DFT results

a single Cu adatom at an A step (with a square microfacet), with Sb in every second site of its edge, of Cu(111); RPBE (remark: the same calculation in r2SCAN+rVV10 missed its lab check on metal adatoms; the adatom is metastable, as it's lower once it enters or rearranges the surface; the added element's arrangement is assumed); adsorption energy at the step's foot, from the free atom (negative if bound) -2.651 eV
gaseous Fe(C2Me2)(CO)4, C2Me2: 2-butyne; PBE0-D3(BJ); shortest Fe-C distance (centre to ligand) 1.770 Å; longest Fe-C distance (centre to ligand) 2.085 Å; intrinsic atomic orbital charge on the central Fe 0.57 e; Bader charge on the central Fe 0.74 e
gas-phase reaction SiF3(OSiH3) → SiF2(OSiH3) + F; a collision-limit estimate on ωB97M-V//PBE0-D3(BJ) (remark: not checked against measurements); log10 of an upper bound on the high-pressure rate constant in s⁻¹ (200 °C) -58.0; log10 of an upper bound on the high-pressure rate constant in s⁻¹ (300 °C) -44.8; log10 of an upper bound on the high-pressure rate constant in s⁻¹ (400 °C) -35.6
amorphous In-Ga-Zn-O (In:Ga:Zn = 5:1:3), O atom (bonded to 2 In and 2 Zn; 3.42 Å from the defect) at an O vacancy (charge 0; the missing O was bonded to 2 In, 1 Ga and 1 Zn; nearest metals In at 1.6 Å, In at 2.0 Å, Zn at 2.5 Å, Ga at 2.8 Å and Zn at 3.6 Å); r2SCAN (remark: such values missed their lab check; a learned potential made the glass); quadrupole coupling C_Q of ¹⁷O -2.00 MHz; field-gradient asymmetry η 0.59
hydrogen-free a-SiOC containing 9 at.% carbon (Si42C10O64 cell), one CO molecule, in the ring of 9 Si and 9 O forming one cell's limiting constriction, whose centre lies 2.43 Å from the nearest atom of the undistorted network, shortest contact 2.55 Å for C···O; rev-vdW-DF2 on r2SCAN+rVV10 geometries (remark: not checked against measurements; the glass is a bond-switching model; for the intact gas, which may also react with the glass); barrier to permeation (highest point of the easiest path through the glass, relative to the free gas) 0.35 eV; barrier to diffusion (highest point of the easiest path through the glass, relative to the lowest site) 0.65 eV
cubic Al in Fm-3m, cubic, Pb substituting for Al at the (111) coherent twin boundary, bulk site taken as the zero of energy; PBEsol on rescaled r2SCAN geometries (VASP) (remark: not checked against measurements); site energy (0.0 Å from the fault's middle, in hexagonal stacking) -0.109 eV; site energy (2.3 Å from the fault's middle, in cubic stacking) -0.017 eV
Br2/(2×2)-O/Ru(0001) with a quarter monolayer of hcp-site O, coverage 0.99 per nm², reacted: split into 2 × Br (on Ru), 1 Br-Br bond opened; RPBE (remark: not checked against measurements); reactive adsorption energy from the gas (negative if exothermic) -2.82 eV
gas-phase reaction HfI4 + SiF(OH)(OSiH3)2 → Hf(OSiF(OSiH3)2)I3 + HI, second reactant: a molecular model of a silanol beside a fluoride; surface modeled: silica; PW6B95-D3(BJ)//ωB97X-D3(BJ) (remark: not checked against measurements; another of the model's groups binds in the highest saddle, which may lie too low); activation enthalpy at 298 K (from separated reactants, singlet path) -13.3 kJ/mol
triclinic ordered GeSe0.75S0.25 in P-1, triclinic, Al on the Ge site, ordered alloy, Wyckoff site 2i with 1 S and 2 Se neighbors at an average distance of 2.53 Å, chemical potentials of the pure elements; rev-vdW-DF2 with HSE06 band edges (remark: not checked against measurements); formation energy with Fermi level in mid gap -0.22 eV; most stable charge with Fermi level in mid gap -1 e
gaseous MnF2, name: manganese difluoride; B2GP-PLYP-D3(BJ)//ωB97X-D3(BJ) (remark: not checked against measurements); vertical ionization energy 11.81 eV; adiabatic ionization energy 11.32 eV
zinc-blende GeSi in F-43m, Al on Ge's site, ordered model, charge -1; HSE06; distance from Al to Si (the 4 nearest Si) 2.41 Å; stretching force constant between Al and Si (the 4 nearest Si) 7.7 eV/Å²
antipolar Pbca phase of ZrO2 with 6.25% of the cations replaced by Y, another 6.25% by Sc and 3.12% of the O atoms removed for charge compensation, no applied stress, one SQS realization with cell contents Zr28Y2Sc2O62; LDA (remark: not checked against measurements); calculated band gap (counting any defect levels) 3.56 eV
clean Si(111)-2×2 with adatoms, band of the bend of SiH bonded to four Si (2 modes per cell) at the reacting site after the step Si2H6(g) → Si2H5* + H* (at an adatom and the nearest rest atom (bare Si and bare Si)), cell area 1.5 nm²; PBEsol (remark: not checked against measurements; the product may have lower forms; rough, from few k-points); infrared intensity (per cell, summed over both in-plane directions) 650 km/mol
reaction Ni(Me-amd)* + H* → Ni* + HMe-amd* on Ni-terminated δ-Ni2Si(100) (axes b < a < c), HMe-amd: N,N'-dimethylacetamidine, Me-amd: N,N'-dimethylacetamidinate; r2SCAN+rVV10//rev-vdW-DF2 (remark: the same calculation in rev-vdW-DF2 missed its lab check; the saddle is only one stage's, and another may be higher; DFT didn't follow the whole path); activation barrier from the separately adsorbed reactants 0.89 eV
monoclinic ordered Sc0.125Al0.875N in Cm, monoclinic, Mo on the Al site, ordered alloy, Wyckoff position 2a, coordinated by 4 N at an average distance of 1.91 Å, chemical potentials referenced to the elemental phases; HSE06 (remark: a hybrid suits this metal reservoir poorly; not checked against measurements); formation energy with Fermi level at valence band top (charge -1) 8.69 eV; formation energy with Fermi level at valence band top (charge -2) 13.91 eV
disordered RuO2 layer on Ru(0001), with 3.8 OH per nm² (a model of ruthenium's native oxide), reaction Ru(tmm)(CO)3 → Ru(tmm)(CO)2* + CO (Ru(tmm)(CO)3 = tricarbonyl(trimethylenemethane)ruthenium) at a full inhibitor layer of acetic acid (bound by AcOH + OH* → C2H3O2* + H2O; 3.8 per nm²), less one molecule per cell,, 1.57 nm² cell; rev-vdW-DF2//r2SCAN+rVV10 (remark: not checked against measurements; its electronic state is in doubt; one patch of a glass that a learned potential made; the reference layer relaxed to a lower form); reaction energy (from the separated reactants to the separated products) 1.05 eV
cubic Ag in Fm-3m, cubic, interstitial O atom, most favorable position, O 6-fold coordinated by Ag, with respect to O in gaseous O2; r2SCAN (remark: this method missed its lab check on heats of solution); solution energy (without zero-point energy) 0.08 eV; solution energy (with zero-point energy) 0.09 eV
reaction CoCp2* + H* → Co(Cp)* + CpH* on Al/Co-terminated CoAl(110); optB88-vdW//rev-vdW-DF2 (remark: this method puts whole depositions too far uphill; the program warned about an electronic state); reaction energy (each species adsorbed separately) -1.46 eV
aqueous SiH3-SnH3 + F⁻ reaction (Si–Sn cleavage, SiGeSn cluster model), 3 additional explicit water molecules, 1 M etchant, associative mechanism; r2SCAN-D4/SMD//B3LYP-D4 (remark: this method missed its lab check; the change with temperature is unreliable); log10 of the Eyring rate per bond in s⁻¹ (80 °C, 1 mol/L of etchant) 3.3
amorphous Si2N2O surface model with NH2, OH and NH groups at respective areal densities of 1.7, 3.4 and 3.4 nm⁻², MoCl5 adsorbed, 1.18 nm² supercell; HSE06-D3(BJ)//r2SCAN+rVV10 (remark: not checked against measurements; includes a surface proton's move; one patch of a glass that a learned potential made; the slab has a lower form); molecular adsorption energy (negative if bound) -1.68 eV
Ir(111) clean surface, reaction Cl* + H* → HCl (ligand's removal by adsorbed hydrogen; following HCl → Cl* + H*), 1.02 nm² surface cell; r2SCAN+rVV10; H-Cl distance at the transition state (a bond that the reaction forms) 1.37 Å; H-Ir distance at the transition state (a bond that the reaction breaks) 2.25 Å; Cl-Ir distance at the transition state (a bond that the reaction breaks, shortest of 3) 2.58 Å; Cl-Ir distance at the transition state (a bond that the reaction breaks, longest of 3) 3.93 Å; lower bound on the transition state's imaginary frequency 188 cm-1
monoclinic InGaZnO4 in P2/m, monoclinic, complex formed by Sn on the In site and a vacancy on the Ga sublattice, Ga and Zn ordered in rows, charge -1, spin 1/2, on the In site with 6 O at a mean 2.19 Å, about C1 symmetry, nucleus: O with 2 Zn at 1.97 to 1.98 Å and 1 Ga at 2.14 Å, with the most spin; r2SCAN on HSE06 geometries (remark: in a test radical the isotropic part was over 25% off the all-electron value); isotropic ¹⁷O hyperfine coupling a -93.5 MHz; axial ¹⁷O hyperfine coupling b (A∥ = a + 2b) -114 MHz
the aqueous cleavage of the Si-O bond of Si(CH2SiH3)(OH)2-OSiH3 (a cluster model of a low-k film or a silane's monolayer) by H3PO4, 3 further explicit waters, etchant at 1 mol/L, an alternative to the lowest path found, associative path; PBE0-D3(BJ)/SMD//B3LYP-D4 (remark: this method missed its lab check); Gibbs energy barrier at 25 °C (largest rise from the reactants or any minimum reached first) 78.2 kJ/mol
hexagonal La2B3Cl in P-6m2, hexagonal, crystal structure from r2SCAN; r2SCAN+SOC + Boltzmann transport with a constant relaxation time (remark: the same calculation in r2SCAN missed its lab check on Hall coefficients for a constant mean free path; the mean Hall coefficient's sign depends on the scattering that is assumed); ordinary weak-field Hall coefficient at 295 K (negative if electron-like) (field along a) 6.08 ×10⁻¹⁰ m³/C; ordinary weak-field Hall coefficient at 295 K (negative if electron-like) (field along c) 32.0 ×10⁻¹⁰ m³/C; ordinary weak-field Hall coefficient at 295 K (negative if electron-like) (averaged over directions) 14.7 ×10⁻¹⁰ m³/C